Calculated properties

1. Y5OSe4 (I4/m, No. 87): MACE-MPA-0 (machine-learned potential) lowest ω_opt(Γ) (< 0 if imaginary) -164.7 cm-1
2. MgHg2Zn2Se5 (C2221, No. 20): PET-OMat-S (machine-learned potential) lowest ω_opt(Γ) (< 0 if imaginary) 20.12 cm-1
3. FrRb2VTe4 (I-42m, No. 121): PET-MAD-S 1.6 (machine-learned potential) lowest ω_opt(Γ) (< 0 if imaginary) 27.77 cm-1
4. CuAl8 (I4/mmm): EAM (force field) lowest ω_opt(Γ) (< 0 if imaginary) 126.3 cm-1